{"compound": "orthorhombic Sc₃Pt₄Sn₄", "space_group": "No. 71", "method": "r²SCAN", "electrons per atom (filled shells, Sn 5p)": 3.0, "band centre from the Fermi level (filled shells, Sn 5p) [eV]": -3.48}
{"compound": "orthorhombic Zr₃As₂P", "space_group": "No. 71", "method": "r²SCAN", "electrons per atom (filled shells, P 3p)": 3.8, "band centre from the Fermi level (filled shells, P 3p) [eV]": -4.35}
{"compound": "tetragonal Ba₂SrZn", "space_group": "No. 99", "method": "r²SCAN", "electrons per atom (filled shells, Ba 5p)": 6.0, "band centre from the Fermi level (filled shells, Ba 5p) [eV]": -14.59, "electrons per atom (filled shells, Zn 3d)": 10, "band centre from the Fermi level (filled shells, Zn 3d) [eV]": -7.15}
{"compound": "rhombohedral Nd₂Zn₁₅Ge₂", "space_group": "No. 166", "method": "r²SCAN", "electrons per atom (filled shells, Nd 5d)": 3.2, "band centre from the Fermi level (filled shells, Nd 5d) [eV]": -2.61, "electrons per atom (filled shells, Zn 3d)": 10, "band centre from the Fermi level (filled shells, Zn 3d) [eV]": -7.97, "electrons per atom (filled shells, Ge 4s)": 1.6, "band centre from the Fermi level (filled shells, Ge 4s) [eV]": -8.98}